With r²SCAN+rVV10, against HSE06's band edges, we obtain for a Mg_{Dy} center in Dy₄TeSe₅ in Fdd2 (remark: 4f levels left out) a Mg's acceptor level above the valence-band top of 0.39 eV and a defect's deepest level, from the nearer band edge of 0.39 eV. Calculations on a Mg_{Al} center in Sr₂BiAlS₅ in Pnma with r²SCAN+rVV10, against HSE06's band edges yield a Mg's acceptor level above the valence-band top of 0.63 eV and a defect's deepest level, from the nearer band edge of 0.63 eV.